First-principles data

Within HSE06 with spin–orbit coupling, Zr2InC MAX phase [P63/mmc] is found to have an intrinsic thermopower at 300 K of -1 μV K⁻¹, an intrinsic thermopower at 600 K of 2 μV K⁻¹ and an intrinsic thermopower at 900 K of 7 μV K⁻¹. Within r2SCAN+rVV10, Cu2HgSnSe4 [Pmn21] (remark: may be too low, without LO-TO splitting) is found to have an ω$_{max}$ of 238 1/cm. Within r2SCAN and HSE06, CuZn$_{2}$WO$_{6}$ [#1] (remark: signs depend on the cell's orientation) is found to have an e21 coefficient of 0.39 C m⁻², an e22 coefficient of 1.13 C m⁻², an e23 coefficient of 1.34 C m⁻², an e24 coefficient of 0.96 C m⁻², an e25 coefficient of -0.20 C m⁻² and an e26 coefficient of -0.22 C m⁻². Holes in BaZrV2O8 [P-3m1] was studied in r2SCAN with spin–orbit coupling, where its maximum power factor divided by relaxation time at 300 K equals 8.2 ×10¹⁰ W/(m K² s), its maximum power factor divided by relaxation time at 600 K equals 25 ×10¹⁰ W/(m K² s) and its maximum power factor divided by relaxation time at 900 K equals 35 ×10¹⁰ W/(m K² s). AlGd3S7Zn [P6_3, No. 173] was studied in r2SCAN meta-GGA, where its rms thermal displacement of S atoms parallel to c at 298 K equals 0.097 Å and its root-mean-square displacement of sulfur perpendicular to the c axis at 298 K equals 0.093 Å. AgZnF5 [P-1] was studied in r2SCAN meta-GGA, where its vibrational frequency with the highest IR intensity equals 491 1/cm, its integrated molar absorption coefficient of the strongest IR band equals 338 km/mol, its total infrared absorption intensity equals 1595 km/mol and its ω$_{LO}$,max equals 611 1/cm. Within HSE06 with spin–orbit coupling, conduction-band electrons in potassium zinc phosphate (KZnPO$_{4}$) [#33] is found to have a Seebeck coefficient α for a doping density of 1e+18/cm³ at 300 K of -402 μV K⁻¹, a Seebeck coefficient α for a doping density of 1e+19/cm³ at 300 K of -212 μV K⁻¹ and a Seebeck coefficient α for a doping density of 1e+20/cm³ at 300 K of -68 μV K⁻¹. Within r2SCAN meta-GGA, ZrNi$_{4}$P$_{2}$ [#136] is found to have an ω$_{max}$ of 411 1/cm, an arithmetic mean of the phonon frequencies of 231 1/cm, a Debye temperature from the mean phonon frequency of 443 K, a maximum phonon gap of 36 1/cm, a phonon zero-point energy E$_{ZP}$ of 42.9 meV per atom and a specific heat capacity at constant volume c$_{V}$ (T = 298 K) of 0.401 J/g·K. Within r2SCAN meta-GGA, SrPd$_{4}$B [#62] is found to have a highest phonon energy ħω_max of 72 meV. Within r2SCAN+rVV10, AgIn2PSe2 [I-4m2] (at 300 K) is found to have a median v$_{g}$ (heat carriers, lowest-κ direction) of 1.2 km s⁻¹ and a median τ$_{ph}$ (heat carriers, lowest-κ direction) of 7.6 ps. MgZnGeO$_{4}$ [#91] was studied in r2SCAN meta-GGA, where its rms thermal displacement of Mg atoms parallel to c at 298 K equals 0.068 Å, its root-mean-square displacement of magnesium perpendicular to the c axis at 298 K equals 0.068 Å, its rms thermal displacement of Zn atoms parallel to c at 298 K equals 0.073 Å, its root-mean-square displacement of zinc perpendicular to the c axis at 298 K equals 0.072 Å, its rms thermal displacement of Ge atoms parallel to c at 298 K equals 0.056 Å and its root-mean-square displacement of germanium perpendicular to the c axis at 298 K equals 0.055 Å. Valence-band holes in ZrNiSi [#62] was studied in HSE06 with spin–orbit coupling, where its maximum power factor divided by relaxation time at 300 K equals 4.9 ×10¹⁰ W/(m K² s), its maximum power factor divided by relaxation time at 600 K equals 8.9 ×10¹⁰ W/(m K² s) and its maximum power factor divided by relaxation time at 900 K equals 5.6 ×10¹⁰ W/(m K² s). Conduction-band electrons in changchengite (BiIrS) was studied in HSE06 with spin–orbit coupling, where its Seebeck coefficient α for a doping density of 1e+18/cm³ at 900 K equals -693 μV K⁻¹, its Seebeck coefficient α for a doping density of 1e+19/cm³ at 900 K equals -564 μV K⁻¹, its Seebeck coefficient α for a doping density of 1e+20/cm³ at 900 K equals -369 μV K⁻¹ and its Seebeck coefficient α for a doping density of 1e+21/cm³ at 900 K equals -188 μV K⁻¹. Within r2SCAN+rVV10, r-BN [R3m] (at 300 K) is found to have a lattice heat conductivity of 210 W/m·K, a lattice contribution to thermal conductivity in the isotopically pure limit of 270 W/m·K, a lattice thermal conductivity at a grain size of 100 nm of 110 W/m·K, a thermal diffusivity of the lattice of 120 mm²/s, a heat capacity at constant volume (C$_{v}$) of 1.85 MJ/(m³ K) and an anharmonic phonon line width in % of frequency (heat-capacity-weighted average) of 0.43. Measurements on BN (phase not stated) find a thermal conductivity of 60 W/(m K) (ceramic, 298 to 373 K). Within HSE06 with spin–orbit coupling, valence-band holes in AgBiZrS$_{4}$ [#74] is found to have a Seebeck coefficient α for a doping density of 1e+18/cm³ at 900 K of 659 μV K⁻¹, a Seebeck coefficient α for a doping density of 1e+19/cm³ at 900 K of 462 μV K⁻¹, a Seebeck coefficient α for a doping density of 1e+20/cm³ at 900 K of 268 μV K⁻¹ and a Seebeck coefficient α for a doping density of 1e+21/cm³ at 900 K of 92 μV K⁻¹. Within r2SCAN meta-GGA, BiInF4 [I41/amd] (remark: has imaginary modes; without LO-TO splitting) is found to have a maximum zone-center phonon frequency (no LO-TO splitting) of 393 1/cm.